amorphous GeS2, one CO2 molecule, at one cell's bottleneck, centred 2.67 Å from the nearest atom of the undisturbed glass, closest contact C to S 2.88 Å; PBE0-D3(BJ) on r²SCAN+rVV10 geometries (remark: not checked against measurements; a learned potential made the glass); activation energy of permeability (peak of the lowest-barrier path across the glass, gas-phase reference): 0.23 eV; overall diffusion barrier along the optimal minimum-energy path (MEP) through the glass, referenced to the lowest-energy site: 0.51 eV
GeSe with an amorphous structure, one He atom, single-cell bottleneck, center-to-nearest-atom distance 1.94 Å in the pristine glass, closest approach 2.47 Å between He and Ge; PBE0-D3(BJ) on r²SCAN+rVV10 geometries (remark: not checked against measurements; a learned potential made the glass); activation energy of permeability (peak of the lowest-barrier path across the glass, gas-phase reference): 0.74 eV; overall diffusion barrier along the optimal minimum-energy path (MEP) through the glass, referenced to the lowest-energy site: 0.58 eV
amorphous Si:H at 10 at.% H concentration (cell composition H12Si108), one Kr atom, at one cell's bottleneck, in a ring of 16 Si atoms, centred 1.36 Å from the nearest atom of the undisturbed glass, closest contact Kr to H 2.31 Å; r²SCAN on r²SCAN+rVV10 geometries (remark: not checked against measurements; a learned potential made the glass); activation energy of permeability (peak of the lowest-barrier path across the glass, gas-phase reference): 2.76 eV; overall diffusion barrier along the optimal minimum-energy path (MEP) through the glass, referenced to the lowest-energy site: 2.17 eV
Hf2Si2O5N2 with an amorphous structure, one triplet O2 molecule, bottleneck geometry for a single cell: centre to nearest atom of the empty glass 1.77 Å, shortest guest–glass separation O···O 2.32 Å; r²SCAN on r²SCAN+rVV10 geometries (remark: not checked against measurements; a learned potential made the glass; bonds of the glass change; the search can miss sites where the gas takes an electron or reacts; for the intact gas, which may also react with the glass; what the saddle joins is unconfirmed; the top is approximate, as no saddle converged); activation energy of permeability (peak of the lowest-barrier path across the glass, gas-phase reference): 2.97 eV; overall diffusion barrier along the optimal minimum-energy path (MEP) through the glass, referenced to the lowest-energy site: 2.76 eV
MgAl2O4 with an amorphous structure, one H2 molecule, at one cell's bottleneck, in a ring of 4 Al, 1 Mg and 5 O atoms, centred 1.55 Å from the nearest atom of the undisturbed glass, closest contact H to O 1.89 Å; PBE0-D3(BJ) on r²SCAN+rVV10 geometries (remark: not checked against measurements; a learned potential made the glass); activation energy of permeability (peak of the lowest-barrier path across the glass, gas-phase reference): 1.73 eV; overall diffusion barrier along the optimal minimum-energy path (MEP) through the glass, referenced to the lowest-energy site: 1.81 eV
SiO2 (amorphous, low density), one NO molecule, single-cell bottleneck, center-to-nearest-atom distance 2.93 Å in the pristine glass, closest approach 2.95 Å between N and O; rev-vdW-DF2 on r²SCAN+rVV10 geometries (remark: not checked against measurements; the glass is a bond-switching model; the search can miss sites where the gas takes an electron or reacts; what the saddle joins is unconfirmed; the top is approximate, as no saddle converged); activation energy of permeability (peak of the lowest-barrier path across the glass, gas-phase reference): -0.14 eV; overall diffusion barrier along the optimal minimum-energy path (MEP) through the glass, referenced to the lowest-energy site: 0.13 eV
amorphous ZnSnO3, one H2 molecule, at one cell's bottleneck, centred 1.52 Å from the nearest atom of the undisturbed glass, closest contact H to O 1.85 Å; rev-vdW-DF2 on r²SCAN+rVV10 geometries (remark: not checked against measurements; a learned potential made the glass; bonds of the glass change; for the intact gas, which may also react with the glass; one of the path's saddles is unconfirmed, so the barrier may be too low; a lower path may be missing); activation energy of permeability (peak of the lowest-barrier path across the glass, gas-phase reference): 1.71 eV; overall diffusion barrier along the optimal minimum-energy path (MEP) through the glass, referenced to the lowest-energy site: 1.56 eV
TiSi2O6 with an amorphous structure, one He atom; r²SCAN+rVV10 (remark: not checked against measurements; a learned potential made the glass); median permeation activation energy E_P (5 cells, maximum along the most favorable pathway through the glass, measured from the free gas): 0.25 eV; ZPE-corrected E_a for permeation (energy maximum on the lowest-barrier route through the amorphous solid, relative to the free gaseous permeant, median of 5 cells): 0.30 eV
amorphous Sc2O3, one triplet O2 molecule, at one cell's bottleneck, centred 1.57 Å from the nearest atom of the undisturbed glass, closest contact O to Sc 2.22 Å; rev-vdW-DF2 on r²SCAN+rVV10 geometries (remark: not checked against measurements; a learned potential made the glass; bonds of the glass change; the search can miss sites where the gas takes an electron or reacts; for the intact gas, which may also react with the glass; what the saddle joins is unconfirmed; the gas is partly an ion, which semilocal DFT favours; some of the gas's spin passes to the glass; a lower path may be missing; the top is approximate, as no saddle converged); activation energy of permeability (peak of the lowest-barrier path across the glass, gas-phase reference): 3.33 eV; overall diffusion barrier along the optimal minimum-energy path (MEP) through the glass, referenced to the lowest-energy site: 1.57 eV
Zr2Al2O7 with an amorphous structure, one H2 molecule, at one cell's bottleneck, in a ring of 3 Al, 1 Zr and 4 O atoms, centred 1.64 Å from the nearest atom of the undisturbed glass, closest contact H to O 1.76 Å; r²SCAN on r²SCAN+rVV10 geometries (remark: not checked against measurements; a learned potential made the glass; for the intact gas, which may also react with the glass; a lower path may be missing); activation energy of permeability (peak of the lowest-barrier path across the glass, gas-phase reference): 2.34 eV; overall diffusion barrier along the optimal minimum-energy path (MEP) through the glass, referenced to the lowest-energy site: 2.10 eV
GeSe2 with an amorphous structure, one triplet O2 molecule; PBE0-D3(BJ) on r²SCAN+rVV10 geometries (remark: not checked against measurements; a learned potential made the glass; the search can miss sites where the gas takes an electron or reacts; in some cells the top is approximate, as no saddle converged); median permeation activation energy E_P (5 cells, maximum along the most favorable pathway through the glass, measured from the free gas): 0.52 eV; activation energy for diffusion, from the most stable site to the top of the easiest path through the glass (median of 5 cells): 0.70 eV
SnO2 with an amorphous structure, one Ne atom, at one cell's bottleneck, in a ring of 5 Sn and 5 O atoms, centred 1.67 Å from the nearest atom of the undisturbed glass, closest contact Ne to O 2.22 Å; r²SCAN on r²SCAN+rVV10 geometries (remark: not checked against measurements; a learned potential made the glass); activation energy of permeability (peak of the lowest-barrier path across the glass, gas-phase reference): 1.93 eV; overall diffusion barrier along the optimal minimum-energy path (MEP) through the glass, referenced to the lowest-energy site: 1.62 eV
Nb2O5 with an amorphous structure, one N2 molecule; r²SCAN on r²SCAN+rVV10 geometries (remark: not checked against measurements; a learned potential made the glass; in some cells a lower path may be missing); median permeation activation energy E_P (5 cells, maximum along the most favorable pathway through the glass, measured from the free gas): 2.28 eV
LaAlO3 with an amorphous structure, one H2 molecule, at one cell's bottleneck, in a ring of 2 Al, 2 La and 4 O atoms, centred 1.79 Å from the nearest atom of the undisturbed glass, closest contact H to O 1.81 Å; r²SCAN+rVV10 (remark: not checked against measurements; a learned potential made the glass; for the intact gas, which may also react with the glass); activation energy of permeability (peak of the lowest-barrier path across the glass, gas-phase reference): 1.18 eV; overall diffusion barrier along the optimal minimum-energy path (MEP) through the glass, referenced to the lowest-energy site: 1.24 eV; ZPE correction to the activation energy of permeation: 0.18 eV
Y2Si2O7 with an amorphous structure, one Kr atom, at one cell's bottleneck, in a ring of 4 Y, 2 Si and 6 O atoms, centred 1.39 Å from the nearest atom of the undisturbed glass, closest contact Kr to O 2.71 Å; rev-vdW-DF2 on r²SCAN+rVV10 geometries (remark: not checked against measurements; a learned potential made the glass; bonds of the glass change; a lower path may be missing); activation energy of permeability (peak of the lowest-barrier path across the glass, gas-phase reference): 4.74 eV; overall diffusion barrier along the optimal minimum-energy path (MEP) through the glass, referenced to the lowest-energy site: 3.83 eV
GeO2 with an amorphous structure, one H2O molecule, single-cell bottleneck, center-to-nearest-atom distance 2.01 Å in the pristine glass, closest approach 1.93 Å between H and O; rev-vdW-DF2 on r²SCAN+rVV10 geometries (remark: not checked against measurements; a learned potential made the glass; one of the path's saddles is unconfirmed, so the barrier may be too low; a lower path may be missing); activation energy of permeability (peak of the lowest-barrier path across the glass, gas-phase reference): 0.00 eV; overall diffusion barrier along the optimal minimum-energy path (MEP) through the glass, referenced to the lowest-energy site: 1.21 eV